compound, space group, system, functional, remark, result
TiN (titanium nitride), Fm-3m, "close-packed ledge of type B (triangular microfacet) on the (111) surface, N-terminated,, (553) vicinal, 11.2 Å terraces, step height 1 layer, no reconstruction, 2nd-lowest-energy edge termination (PBEsol, midpoint μ), min. CN = 2 at N, N excess 0.33 atoms/period vs bulk + terraces", LDA on rescaled PBEsol geometries, the same calculation in r2SCAN+rVV10 missed its lab check; may include a rearrangement that the flat terrace's cell can't make; the unreconstructed terrace may be unstable against steps, "E_step per period (μ halfway between the pure-element limits) 2365 meV; step formation energy β per unit length (chemical potentials halfway between the elemental limits) 799.9 meV/Å; E_step per period (Ti-rich, μ_Ti = μ of pure Ti) 3091 meV; E_step per period (N-rich, μ_N = μ of pure N) 1639 meV"
Mo, Im-3m, "step along [1-10] on the (110) surface, unreconstructed, one layer high, from the vicinal (7 7 -2) surface with terraces 10.9 Å wide", LDA on rescaled PBEsol geometries, the same calculation in r2SCAN+rVV10 missed its lab check, step formation energy E_step per unit cell along the step 847 meV; step line energy 192.4 meV/Å
Cu (copper), Fm-3m, "step edge parallel to [1-10] between (110) terraces, obtained from the unreconstructed stepped (3 3 -1) surface with single-layer steps and 5.3 Å terraces", RPBE on rescaled PBEsol geometries, the same calculation in r2SCAN+rVV10 missed its lab check, step formation energy E_step per unit cell along the step 1 meV; step line energy 0.4 meV/Å